First-principles data

1. BaAl2S2Se2 (Cccm), substitutional As on the S site, 1 out of 8: GGA-PBEsol M_tot per cell 1 Bohr magnetons, largest on-site spin moment 0.363 Bohr magnetons
2. ilmenite NiTiO3 (R-3), As substituting for Ni, 1 in 8: GGA-PBEsol (remark: not the ground state) M_tot per cell 13 Bohr magnetons, largest on-site spin moment 1.454 Bohr magnetons
3. Mg2NiBr6 (C2/m), substitutional Te on the Br site (next to 2 Mg and 1 Ni), 1 out of 18: r²SCAN M_tot per cell 5 Bohr magnetons, largest on-site spin moment 1.553 Bohr magnetons
4. CoCuO3 (R-3), neutral Co vacancy, 40-atom supercell: r²SCAN (remark: doubtful) M_tot per cell 15 Bohr magnetons
5. HfW2O8 (P-3m1), Ta substituting for W, 1 in 6: PBEsol+U M_tot per cell 1 Bohr magnetons, largest on-site spin moment 0.468 Bohr magnetons
6. SrBi2O4 (C2/m), Cd substituting for Bi (site 1 of 2), 1 in 8: PBEsol+SOC M_tot per cell 0.997 Bohr magnetons, largest on-site spin moment 0.408 Bohr magnetons, largest absolute orbital contribution to an atom's magnetic moment 0.002 Bohr magnetons
7. hexagonal LiO, substitutional Fe on the Li site (site 1 of 2), 1 out of 36: GGA-PBEsol M_tot per cell 3 Bohr magnetons, largest on-site spin moment 2.680 Bohr magnetons
8. ordered Mg0.2Cd0.8S (Cm), substitutional Cl on the S site (site 2 of 5), 1 out of 15: BLYP (remark: doubtful) M_tot per cell 0.001 Bohr magnetons, largest on-site spin moment 0.000 Bohr magnetons
9. ordered GaSe0.75S0.25 (P-6m2), substitutional Cd on the Ga site (site 2 of 4), doped with 3.12% cadmium: LDA (remark: doubtful) M_tot per cell 0.000 Bohr magnetons, largest on-site spin moment 0.000 Bohr magnetons
10. KNa2BiBr6 (R3), Zn substituting for Na (site 2 of 2), 1 in 6: r2SCAN+D4 M_tot per cell 1 Bohr magnetons, largest on-site spin moment 0.371 Bohr magnetons
11. CaNiF6 (R-3), substitutional O on the F site, 1 out of 24: r²SCAN M_tot per cell 1 Bohr magnetons, largest on-site spin moment 0.847 Bohr magnetons
12. triclinic Mg2V2O7, substitutional As on the O site (site 2 of 7), doped with 7.14% arsenic: LAK M_tot per cell 1 Bohr magnetons, largest on-site spin moment 0.910 Bohr magnetons
13. Ba2YAuO6 (Fm-3m), N substituting for O, 1 in 24: r²SCAN M_tot per cell 1 Bohr magnetons, largest on-site spin moment 0.687 Bohr magnetons
14. ε-InSe, substitutional Sc on the Se site (site 2 of 2), 1 out of 16: GAM (remark: doubtful: the moment doesn't fit the electron count, so bands are partly filled on this k-mesh) M_tot per cell 0.555 Bohr magnetons, largest on-site spin moment 0.283 Bohr magnetons
15. InSbSe, substitutional Pb on the Sb site (site 2 of 2) in a sheet, 1 out of 12: r2SCAN+rVV10 M_tot per cell 1 Bohr magnetons, largest on-site spin moment 0.116 Bohr magnetons
16. YGe2NbO8 (I-4m2), substitutional Al on the Ge site (site 1 of 2), 1 out of 8: r²SCAN M_tot per cell 0.998 Bohr magnetons, largest on-site spin moment 0.049 Bohr magnetons